Simulation summary

Crystal  Space group  experiment  Theory  Bulk modulus B [GPa]
CuAl7Ta16O48  No. 65  -  DFT (r2SCAN)  243
HfCu6Al6  No. 71  -  DFT (r2SCAN)  138
AcAsSe  No. 62  -  DFT (r2SCAN)  60
MgGa4As2S4  No. 122  -  r²SCAN+rVV10  52
Cs2PbHf2O6  No. 4  -  DFT (r2SCAN)  60
Y2Cd5O8  No. 71  -  DFT (r2SCAN)  125
WMo2B3  Cmcm  -  DFT (r2SCAN)  336
Pt2Te  P63/mmc  -  DFT (r2SCAN)  163
ferroelectric LiTaO3  -  bulk modulus 126.36 GPa (trigonal, 298 K, Hill average of measured adiabatic single-crystal elastic constants)  DFT (r2SCAN)  134
AgWO4  No. 2  -  DFT (r2SCAN)  96
Mg4TeSe3  No. 129  -  r²SCAN+rVV10  60
Hf3As2  No. 62  -  DFT (r2SCAN)  143
CaTe  No. 216  CaTe (NaCl type, Fm-3m): bulk modulus 42 GPa (mean cation polyhedral modulus, equals crystal's by symmetry)  DFT (r2SCAN)  27
Sc7Al  No. 164  -  DFT (r2SCAN)  62
ThMo2O8  No. 126  -  DFT (r2SCAN)  32
RaAc9Sb6Te3Se  No. 123  -  r²SCAN+rVV10  53
Ni3Ge3V2O12  No. 12  -  r²SCAN+U  191
YCoWO6  No. 33  -  DFT (r2SCAN)  191
Ba6Pd3Au  No. 11  -  DFT (r2SCAN)  21
La4Al2N3  No. 164  -  DFT (PBEsol)  79
NaLiSc2Te4  No. 166  -  r²SCAN+rVV10  38
Ca3PbSn4O12  No. 6  -  DFT (r2SCAN)  165
BiZrTe2  No. 11  -  r²SCAN+rVV10  30
corundum-type Mg4Ta2O9  P-3c1  -  DFT (r2SCAN)  163
PtZnGa  No. 62  -  r²SCAN+rVV10  145
ZrRh  No. 63  -  DFT (r2SCAN)  168
ZrTi2N3  No. 70  -  DFT (r2SCAN)  272
Nd2CuGa3  No. 191  -  DFT (r2SCAN)  74
Ba8Sr7Ca8EuMo8O48  No. 1  -  DFT (r2SCAN)  122
Ni6Si2B  No. 189  -  DFT (r2SCAN)  235
LiAl2TaW2N6  C2221  -  DFT (r2SCAN)  301
YNi3B2  No. 191  -  DFT (r2SCAN)  201